Simulation summary

Crystal  Case  Functional  Remark  Initial-state Zn 1s core-level binding energy shift relative to the Zn average in the defect-free film [eV]  Zn 1s binding energy shift in the initial-state approximation, relative to the same atom without the defect [eV]
amorphous InGaZnO4 of low density (5.53 g/cm³)  Zn atom (bonded to 4 O; 3.73 Å from the defect) at an O vacancy (charge +2; the missing O was bonded to 2 Ga and 3 Zn; nearest metals Zn at 2.1 Å, Ga at 2.2 Å, Zn at 2.4 Å, Zn at 2.4 Å and Ga at 2.8 Å)  DFT (r2SCAN)  not checked against measurements; a learned potential made the glass; includes a lasting rearrangement of the glass; without the cell's charged background, about 0.2 eV higher per unit of positive charge; with the core hole its sign may differ  -0.21  0.10